Simulation summary

antipolar orthorhombic (Pbca) Hf0.5Zr0.5O2, clamped to the polar phase's (011) plane at +2% biaxial strain, in its own lowest orientation, one quasi-random Hf16Zr16O64 cell / r2SCAN+rVV10 / mean atomic charge of Hf from Bader analysis: 2.73 e / mean atomic charge of Zr from Bader analysis: 2.69 e / mean atomic charge of O from Bader analysis: -1.36 e